{"compound": "ZnCd4SSe4", "space_group": "Imm2", "method": "GGA-PBEsol", "remark": "without LO-TO splitting", "top zone-centre optical mode [cm-1]": 267}
{"compound": "MgCa4Te5", "space_group": "Immm, orthorhombic", "system": "(001)-plane biaxial strain: +2%, cell clamped out of plane", "method": "GGA-PBEsol", "remark": "without LO-TO splitting", "top zone-centre optical mode [cm-1]": 207}
{"compound": "rock-salt ZrN", "method": "HISS", "remark": "without LO-TO splitting", "top zone-centre optical mode [cm-1]": 522}
{"compound": "ordered Hf0.5Zr0.5SSe", "space_group": "C2/m, monoclinic", "method": "rVV10", "remark": "without LO-TO splitting", "top zone-centre optical mode [cm-1]": 296}
{"compound": "ordered Pb2CdSe1.5Te1.5", "space_group": "Cm, monoclinic", "method": "GGA-PBEsol", "remark": "without LO-TO splitting", "top zone-centre optical mode [cm-1]": 138}
{"compound": "AlIr2ZrY", "space_group": "I-4m2, tetragonal", "method": "r²SCAN", "remark": "without LO-TO splitting", "top zone-centre optical mode [cm-1]": 335}
{"compound": "NaIBr2", "space_group": "P6_3/mmc, hexagonal", "method": "HISS", "remark": "without LO-TO splitting", "top zone-centre optical mode [cm-1]": 215}
{"compound": "Pt5Mo", "space_group": "P-62m, hexagonal", "method": "EAM (force field)", "remark": "without LO-TO splitting", "top zone-centre optical mode [cm-1]": 170}
{"compound": "Li4ZnCuAl2", "space_group": "Cmmm", "method": "GGA-PBEsol", "remark": "without LO-TO splitting", "top zone-centre optical mode [cm-1]": 444}
{"compound": "MgYZnGa", "space_group": "F-43m", "system": "on the lattice of MgYAuGa", "method": "PET-MAD-S 1.6 (machine-learned potential)", "remark": "without LO-TO splitting", "top zone-centre optical mode [cm-1]": 202}
{"compound": "ordered Mg0.8Hg0.2Se0.4Te0.6", "space_group": "Imm2, orthorhombic", "method": "MACE-MPA-0 (machine-learned potential)", "remark": "without LO-TO splitting", "top zone-centre optical mode [cm-1]": 274}
{"compound": "NbBSe", "space_group": "R-3m, rhombohedral", "system": "under uniaxial strain of -0.75% in the [1-100] direction", "method": "rVV10", "remark": "without LO-TO splitting", "top zone-centre optical mode [cm-1]": 648}
{"compound": "InSrNaF6", "space_group": "P312, trigonal", "system": "keeping the NaSrGaF6 lattice", "method": "HSE06", "remark": "without LO-TO splitting", "top zone-centre optical mode [cm-1]": 532}
{"compound": "ordered Ta0.5Nb0.5As", "space_group": "Imm2, orthorhombic", "method": "PET-OMAD-S (machine-learned potential)", "remark": "without LO-TO splitting", "top zone-centre optical mode [cm-1]": 276}
{"compound": "ordered In0.25Ga0.75P0.25Sb0.75", "space_group": "P3m1, trigonal", "method": "r²SCAN", "remark": "without LO-TO splitting", "top zone-centre optical mode [cm-1]": 318}
{"compound": "TlPN2", "space_group": "Fd-3m, cubic", "system": "keeping the CsPN2 lattice", "method": "HSE06", "remark": "without LO-TO splitting", "top zone-centre optical mode [cm-1]": 1210}